Crystal  Space group  Case  Theory  Remark  Ordinary low-field Hall coefficient R_H for B ∥ a at 295 K (negative for electrons) [×10⁻¹⁰ m³/C]  Ordinary weak-field Hall coefficient at 295 K with the field along the c axis (negative for electron-like carriers) [×10⁻¹⁰ m³/C]  Orientationally averaged weak-field ordinary Hall coefficient at 295 K [×10⁻¹⁰ m³/C]
CaCu4Al8  I4/mmm  r2SCAN structure  r²SCAN + Boltzmann transport with a constant mean free path  this method missed its lab check; the bands' parts of the mean Hall coefficient nearly cancel, so unequal scattering could change even its sign  5.39  0.422  3.73